Computed values

InN(112̄0) surface without adsorbates, reaction InCH3(g) → InCH3* (adsorption of a growth species), in-plane supercell area 1.40 nm² / rev-vdW-DF2//r2SCAN+rVV10 (remark: not checked against measurements) / adsorption energy Ead (more negative means stronger binding) -2.07 eV